First-principles data

compound	space group	system	method	remark	result
amorphous oxide with a metal composition of In:Ga:Zn = 3:2:1	-	O atom (bonded to 2 In and 2 Zn at 2.03 to 2.23 Å), non-defective cell, melt-quench realization 5	HSE06 on r2SCAN geometries	such values missed their lab check; a learned potential made the glass	quadrupole coupling C_Q of ¹⁷O -3.70 MHz
Pt(111) clean surface	-	reaction ZnEt* → Zn* + Et* (further dissociation; following ZnEt2 → ZnEt* + Et*; the grafted Zn is bonded to three Pt of the surface), slab model with a 1.07 nm² lateral cell	r2SCAN+rVV10	not checked against measurements; its electronic state is in doubt	reaction energy -0.09 eV
HF-dosed fluorinated α-Al2O3(0001), 15.3 bridging F/nm² before dosing and 2.9 HF/nm² adsorbed	-	periodic surface cell, 1.37 nm² in area	RPBE//r2SCAN+rVV10	a rebuilt layer, which a real surface needn't reach	shift of the vacuum level from the unmodified surface (against the potential deep in the slab) -0.08 eV
glassy In2O3	-	H on metal at interstitial H (charge -1)	HSE06 on r2SCAN geometries	such values missed their lab check, which had only other elements; a learned potential made the glass; some sites aren't minima in HSE06; some sites include a lasting rearrangement of the glass; most sites probably have a lower form	size of the quadrupole coupling C_Q of ²H (mean over the 3 sites where it's bonded to 3 In) 0.030 MHz
w-aluminum nitride	-	pair made of Al-site Mg and N-site C (Mg_Al–C_N), charge +1, spin 1/2, about C1 symmetry, nucleus: Al with 4 N at 1.87 to 1.96 Å, 2.91 Å from the atom with the most spin	r2SCAN on HSE06 geometries	this charge is never the stable one	quadrupole coupling eQVzz/h of ²⁷Al 8.17 MHz; net spin on the atom (in its Voronoi cell) 0.017 electrons
4H-SiC (P63mc) with Bi on 1.56% of the C sites (7.6×10²⁰ cm⁻³)	-	periodic array of neutral dopants, site beside 4 Si (hexagonal), at the undoped r2SCAN lattice, site symmetry 3m, no spin-orbit coupling	TASK on r2SCAN geometries	not checked against measurements; another form is close in energy, and other methods may prefer it	shift of the conduction band edge on doping (aligned at the host's cores) -0.108 eV; spectral weight kept by the conduction band edge 86 %; share of the conduction band edge on Bi 2.1 %
Ga DB (N_3 back-bonds) with added O near the Al2O3/Al0.25Ga0.75N(0001) interface	-	Ga-face Al0.25Ga0.75N(0001)/Al2O3, interface no. 1, 0.8 Å on the Al0.25Ga0.75N side	HSE06	one site in one model; the site was built around H, so may be tight; a lower structure may be missing; the passivant also bonds to other atoms; not checked against measurements	passivation reaction energy (negative if exothermic) exchanging atoms with O2 molecules (Fermi level at mid-gap of Al0.25Ga0.75N) -1.04 eV; passivation reaction energy (negative if exothermic) from H2O, releasing H2 (Fermi level at mid-gap of Al0.25Ga0.75N) 1.58 eV
tetragonal (P42/nmc) Hf0.5Zr0.5O2 with Ho on 12.5% of the cation sites and compensating vacancies on 3.12% of the O sites	-	stress-free, one quasi-random Hf14Zr14Ho4O62 cell	LDA	the same calculation in r2SCAN+rVV10 missed its lab check	energy relative to the polar Pca21 phase -31.5 meV per formula unit
fluorinated β-Ga2O3(010), with 11.6 F per nm²	-	ligand transfer F* + AlCl(CH3)2 → Cl* + AlF(CH3)2, which hands Cl to a top Ga atom (originally bonded to 3 F and 2 O), 1.37 nm² cell	HSE06-D3(BJ)//r2SCAN+rVV10	not checked against measurements; the surface is metastable, as it has a lower form	energy of the most strongly bound state found (relative to the separated reactants) -3.07 eV
GaAs	F-43m	As vacancy at the As core of the perfect 60° dislocation, Burgers vector 1/2⟨110⟩, line along ⟨110⟩, glide plane (111), core structure: glide set, with a 5/7 ring and a single period, one defect per 16.0 Å of line	dielectric-dependent r2SCAN hybrid on r2SCAN geometries	the same calculation in r2SCAN missed its lab check in Si; includes the potential of a charged line, which depends on the cell	binding energy to the dislocation (positive if they attract, Fermi level at mid-gap, charge -1 at the core and +1 in the bulk) 2.68 eV
β-ZrF4(100)	-	ligand transfer F* + SiCl3(CH3) → Cl* + SiFCl2(CH3), which hands Cl to a top Zr atom (originally bonded to 6 F), 1.54 nm² cell	transition-state theory on RPBE//r2SCAN+rVV10	r2SCAN+rVV10 missed its lab check on barriers	log10 of the rate of crossing the barrier in s⁻¹ (from the gas at 1 Torr, per free site, 150 °C) -17.6; log10 of the rate of crossing the barrier in s⁻¹ (from the gas at 1 Torr, per free site, 250 °C) -14.3; log10 of the rate of crossing the barrier in s⁻¹ (from the gas at 1 Torr, per free site, 350 °C) -12.0
HfO2 in the antipolar Pbca structure with a cation-site Ti doping level of 12.5%	-	lattice-matched to the polar phase's (111) plane under -2% biaxial strain, own minimum-energy orientation, cation disorder from a single Hf28Ti4O64 SQS	HSE06 on r2SCAN+rVV10 geometries	not checked against measurements	energy relative to the polar Pca21 film -17.8 meV per formula unit
monoclinic ZrO2	P21/c	Ge on Zr's site next to Ta on Zr's site, charge 0, spin 1/2, about C1 symmetry, nucleus: O with 3 Zr at 2.09 to 2.18 Å, 2.54 Å from the atom with the most spin	PBEsol on HSE06 geometries	this charge is never the stable one	isotropic ¹⁷O hyperfine coupling a -30.9 MHz; axial ¹⁷O hyperfine coupling b (A∥ = a + 2b) -5.24 MHz; quadrupole coupling eQVzz/h of ¹⁷O -1.35 MHz; net spin on the atom (in its Voronoi cell) 0.047 electrons
vacancy-compensated Al-doped Hf0.5Zr0.5O2 in the antipolar Pbca structure, 12.5% Al on cation sites, 3.12% V_O on O sites	-	lattice-matched to the polar phase's (001) plane under 0% biaxial strain, own minimum-energy orientation, cation disorder from a single Hf14Zr14Al4O62 SQS	r2SCAN+rVV10	not checked against measurements	shortest edge of the pseudocubic cell 4.997 Å; middle edge of the pseudocubic cell 5.013 Å; longest edge of the pseudocubic cell 5.228 Å
trigonal divanadium nitride	P-31m, #162	vanadium-site Y (Y_V), rich limits from the elemental reference phases or the onset of spontaneous vacancy formation, neglecting secondary compound phases	RPBE on r2SCAN geometries	not checked against measurements	solution energy (V-rich, Y from bulk Y) 2.15 eV; solution energy (N-rich, Y from bulk Y) 0.87 eV
borosilicate glass with an atomic ratio B:Si = 4:15 (modeled as Si30B8O72)	-	reaction Si-O + H2 → Si-H + H-O of one molecule with one Si-O bond, encounter complex before reaction at one typical 1.63 Å bond, first shell of attacked Si: 4 O, of departing O: 2 Si, angle at O 124°	r2SCAN+rVV10	the glass is a bond-switching model	distance from the attacked Si to the leaving O 1.63 Å; distance from the attacked Si to the molecule's attacking H 5.29 Å; distance from the molecule's attacking H to the transferred H 0.75 Å; distance from the leaving O to the transferred H 4.62 Å
clean Ru(0001) surface	-	band of the C-H stretch of CH3 bonded to Ru and Si (the higher in wavenumber of 2 such; 2 modes per cell) at the reacting site before the step SiMe3* → SiMe2* + Me* (earlier: SiMe3(NMe2) dissociates at its bond to NMe2), computational cell 1.0 nm² in area	PBEsol	not checked against measurements	infrared intensity (per cell, field normal to the surface) 4.9 km/mol
clean Si-Co-Si trilayer-terminated CoSi2(111)	-	surface Co atom (bonded to 7 Si, and to I of the adsorbate; 0.5 Å below the adsorbate-free surface's top heavy atom; one of 2 alike) beside intact adsorbed TiI4, surface concentration Γ = 0.91 nm⁻²	r2SCAN on r2SCAN+rVV10 geometries	partly dissociated, with a bond stretched by over 18%; at best metastable, as a reacted form is lower	Bader charge of Co (ground state) -0.88 e; Bader charge of Co (with the core hole, counting its charge) -0.61 e
monoclinic BiSbTe3	P2/m, #10	Sb-site La (La_Sb), chemically ordered alloy	r2SCAN+rVV10	-	Bader charge of the La atom (defect charge 0) 1.69 e
vacant O site near the junction of GeO2 with the (001) surface of Ge	-	distance from interface 1 into the amorphous GeO2: 0.4 Å	r²SCAN	one site in one model; shallow levels aren't counted	stable charge across the gap of Ge 0.00 e
polar Pca2₁ phase of Hf0.5Zr0.5O2 with 3.12 cat.% Ba and 3.12 cat.% W	-	stress-free, one SQS (Hf15Zr15BaWO64), homogeneous switching, polar layers become spacers and spacers become polar	LDA	not checked against measurements	switching barrier 47.5 meV per formula unit; energy of the reversed state relative to the start, with the dopants left in place -1.0 meV per formula unit; spontaneous polarization (half the charge switched along c) 55.6 μC/cm²
near-interface V_Si in the Hf0.5Zr0.5O2/SiO2/Si(001) gate stack	-	upper Si(001)/SiO2 interface 1, 1.7 Å into the Si, site with 4 Si bonding partners, E_F at the VBM of Si, against Si	r²SCAN	one site in one model; a nearby site is lower; a lower state of another sort isn't counted; the defect moves or rebonds away from this site; includes a wider rearrangement of the stack; not checked against measurements	formation energy (charge +1) 3.35 eV
amorphous In-Zn-O with In:Zn = 1:2	-	O atom (bonded to 4 Zn; to 1 In and 3 Zn without the defect; 2.65 Å from the defect) at an O vacancy holding one H (charge -1; as H on metal; the missing O was bonded to 4 Zn; nearest metals Zn at 1.7 Å, Zn at 1.8 Å, Zn at 2.3 Å, Zn at 3.2 Å and Zn at 3.4 Å)	LAK on r2SCAN geometries	such values missed their lab check; a learned potential made the glass; it may ionize in a larger cell; metals trap two of the electrons, and in HSE06 such forms are almost never as stable as charge +1; includes a lasting rearrangement of the glass	quadrupole coupling C_Q of ¹⁷O 2.60 MHz
otherwise clean Si(001)-(2×1) surface	-	band of the Si-H stretch of SiH bonded to two Ge and Si (one mode per cell) at the reacting site after the step SiH2* → SiH* + H* (bridging neighbouring atoms of two dimers in one row (Ge and Ge)), computational cell 2.4 nm² in area	PBEsol	the product may have lower forms	mean length of the stretching bonds 1.527 Å